First-principles data

Task: estimate the r2SCAN on HSE06 geometries result for a vacancy of Al next to interstitial H in wurtzite AlN (P63mc) (charge +1, spin 3/2, about Cs symmetry, nucleus: Al with 4 N at 1.87 to 1.89 Å, 1.89 Å from the atom with the most spin, mean of 2 alike) (remark: a state with opposed spins is lower; the ground state is unsure).
Answer: ²⁷Al nuclear quadrupole coupling constant (NQCC) 4.00 MHz and net unpaired spin inside the atomic Voronoi polyhedron -0.002 electrons

Task: estimate the r2SCAN on HSE06 geometries result for interstitial Fe in α-Al2O3 (R-3c) (charge -1, spin 1/2, about C1 symmetry, nucleus: Al with 4 O at 1.79 to 2.04 Å and 1 Fe at 2.16 Å, 2.16 Å from the atom with the most spin) (remark: this charge is never the stable one).
Answer: ²⁷Al nuclear quadrupole coupling constant (NQCC) -15.0 MHz and net unpaired spin inside the atomic Voronoi polyhedron -0.066 electrons